crystal  space group  system  method  calculated band gap [eV]
YCl  -  sheet, +1.2% biaxial strain in its plane  DFT-PBE  0.00
monoclinic Pd4ZrCaP4  C2/m  -1% biaxial strain in the (100) plane  LAK  0.00